Calculated properties

pristine iridium (111) substrate, O atom (in C10H9Co2O4; bonded to C; O-C 1.14 Å; one of 2 alike) of reacted dicobalt hexacarbonyl tert-butylacetylene (split into C10H9Co2O4 (on Ir), 2 × CO (on Ir) and H (on Ir)), 0.63 nm⁻² coverage
functional: PBEsol ΔSCF on r2SCAN+rVV10 geometries
remark: not checked against measurements; other products may be lower; a charge-transfer final state, so the main line may lie higher
ΔEB(O 1s) + Φ(adsorbate-free surface), relative to gaseous Co2(CO)6(HC≡CtBu), O bonded to C: -1.59 eV

m-HfO₂, substitutional Os on the Hf site, charge -2, atom: O with 3 Hf at 2.12 to 2.23 Å and 1 Os at 2.33 Å, 2.3 Å from the defect
functional: PBEsol ΔSCF on r2SCAN geometries
remark: such values missed their lab check
ΔEB(O 1s) relative to the same site in the perfect lattice: -0.75 eV
ΔEB(O 1s) relative to the perfect-crystal O site average: -0.51 eV

SiO₂ film on the Si(001) substrate, O atom (bonded to 2 Si at 1.61 to 1.65 Å with an angle of 153°; 3.5 Å from the defect's centre; 0.4 Å into the amorphous SiO2 from the interface) at a Si dangling bond (backed by three Si) (charge 0; spin moment 1 μB; 0.8 Å into the Si from the interface) in a stack
functional: r2SCAN ΔSCF on HSE06 geometries
remark: atoms' shifts narrowly missed their lab check; one small model of the interface; the mean of any spin-split line
O 1s binding energy shift relative to the average inside the defect-free amorphous SiO₂: -1.03 eV

amorphous Ga₂O₃, O atom (neighbours Ga at 1.83 Å (which has 4 O), Ga at 1.89 Å (4 O), Ga at 1.94 Å (5 O)), non-defective cell, melt-quench realization 6
functional: r2SCAN ΔSCF
remark: not checked against measurements; a learned potential made the glass
XPS chemical shift ΔEb of the O 1s level relative to its mean in the defect-free film: 0.44 eV

La₂O₃(0001) (hexagonal, hydroxylated, 10.0 OH/nm²), surface O atom (bonded to 3 La, and to Mo of the adsorbate; 0.8 Å below the adsorbate-free surface's top heavy atom) beside intact adsorbed MoO2Cl2, 0.83 nm⁻² coverage
functional: PBEsol ΔSCF on r2SCAN+rVV10 geometries
remark: its lab check passed, but had no case like this; one of several forms of this termination; the surface is metastable, as it has a lower form; partly dissociated, with a bond stretched by over 18%; the substrate's O line converged slowly; a bond of the surface opens; a little less sure, as it converged slowly
XPS chemical shift of O 1s from the substrate component: 1.66 eV

orthorhombic Hf₀.₅Zr₀.₅O₂ capacitor with TiN(111) electrodes and an excess of 5.6 oxygen atoms per nm², O atom (bonded to 1 Al at 1.78 Å, 1 Hf at 2.10 Å and 1 Zr at 2.22 Å; bonded to the added Al; 3.7 Å into the orthorhombic Hf0.5Zr0.5O2 from the electrode's outer plane that the polarization points away from) at Al on Zr's site (3.1 Å into the orthorhombic Hf0.5Zr0.5O2 from the electrode's outer plane that the polarization points away from) in a stack
functional: PBEsol ΔSCF on r2SCAN geometries
remark: atoms' shifts narrowly missed their lab check; one small model of the interface; the oxide has a head-to-head domain wall
O 1s BE shift vs. the same atom without the defect: -0.02 eV
ΔEB^initial(O 1s) vs. the same atom without the defect: -0.32 eV
final-state (screening) contribution to the O 1s binding energy shift relative to the same atom in the defect-free structure: 0.30 eV

hafnon (HfSiO₄), oxygen divacancy, charge -2, atom: O with 1 Si at 1.58 Å and 1 Hf at 2.01 Å, 4.2 Å from the defect
functional: PBEsol ΔSCF on r2SCAN geometries
remark: such values missed their lab check
binding-energy shift of the O 1s photoemission peak from its position in the defect-free material: -1.29 eV

amorphous mixed oxide of indium, gallium and zinc in the atomic proportions 5:1:3, hydroxyl's O at interstitial H (charge -1; with two electrons trapped on metals)
functional: HSE06 ΔSCF on r2SCAN geometries
remark: a learned potential made the glass; without the cell's charged background, about 0.2 eV higher per unit of positive charge; most sites may ionize in a larger cell; some sites aren't minima in HSE06; most sites include a lasting rearrangement of the glass; most sites are probably less stable than at charge +1
average O 1s binding energy shift of 26 sites with respect to the O average in the defect-free film: 1.12 eV
lowest of 26 site-resolved oxygen 1s binding-energy shifts, with the oxygen mean in the defect-free film taken as zero: 0.21 eV
O 1s core-level shift (CLS) from the mean O 1s BE of the defect-free film, maximum across 26 sites: 2.07 eV
average O 1s binding energy of the 10 sites bonded to 2 In and 1 Zn minus the average for O in the defect-free film: 1.05 eV
O 1s BE shift vs. the defect-free film's O mean (average of the 4 sites with 3 In as bonded neighbors): 1.04 eV

amorphous In-Ga-Zn oxide (In:Ga:Zn = 3:1:1), O atom (neighbours Zn at 1.85 Å (which has 4 O), Zn at 1.95 Å (4 O), In at 2.15 Å (5 O); 2.55 Å from the defect) at interstitial H (charge -1; as H on metal; nearest metals Zn at 1.6 Å, In at 1.9 Å, In at 2.3 Å, Zn at 3.0 Å and Zn at 3.5 Å)
functional: HSE06 ΔSCF on r2SCAN geometries
remark: not checked against measurements; a learned potential made the glass; usually not the lowest form at this charge; without the cell's charged background, about 0.2 eV higher per unit of positive charge
XPS chemical shift ΔEb of the O 1s level relative to its mean in the defect-free film: -1.21 eV

amorphous In-Zn oxide (In:Zn = 1:5), O atom (neighbours Zn at 1.86 Å (which has 3 O), Zn at 1.95 Å (4 O), Zn at 2.14 Å (4 O), In at 2.17 Å (5 O); 2.46 Å from the defect) at an O vacancy (charge +2; the missing O was bonded to 1 In and 3 Zn; nearest metals Zn at 2.0 Å, Zn at 2.2 Å, Zn at 2.5 Å, In at 2.6 Å and In at 3.3 Å)
functional: LAK ΔSCF on r2SCAN geometries
remark: not checked against measurements; a learned potential made the glass; without the cell's charged background, about 0.2 eV higher per unit of positive charge
XPS chemical shift ΔEb of the O 1s level relative to its mean in the defect-free film: 0.53 eV

nitrided SiO₂ on the (0001) and (000-1) faces of 4H-SiC, O atom (bonded to 3 Si at 1.76 to 1.79 Å; 4.5 Å from the defect's centre; 5.4 Å into the amorphous SiO2 from the interface at the Si face (0001) of 4H-SiC) at an O vacancy (charge +2; 2.3 Å into the amorphous SiO2 from the interface at the C face (000-1) of 4H-SiC) in a stack
functional: PBEsol ΔSCF on HSE06 geometries
remark: atoms' shifts narrowly missed their lab check; one small model of the interface; not converged with the cell's size
O 1s binding energy shift relative to the average inside the defect-free amorphous SiO₂: 3.17 eV
initial-state contribution to the O 1s core-level shift relative to the mean line position inside defect-free amorphous SiO₂: 3.52 eV

amorphous GaZnO_x (Ga/Zn = 1/2), O atom (of a hydroxyl; neighbours Ga at 1.94 Å (which has 5 O), Ga at 2.03 Å (6 O), Zn at 2.10 Å (4 O); H at 0.973 Å; 0.97 Å from the defect) at interstitial H (charge +1; as a hydroxyl; nearest metals Ga at 2.5 Å, Zn at 2.6 Å, Zn at 2.7 Å, Ga at 2.8 Å and Zn at 3.0 Å)
functional: LAK ΔSCF on r2SCAN geometries
remark: a learned potential made the glass; includes a lasting rearrangement of the glass; without the cell's charged background, about 0.2 eV higher per unit of positive charge
XPS chemical shift ΔEb of the O 1s level relative to its mean in the defect-free film: 1.82 eV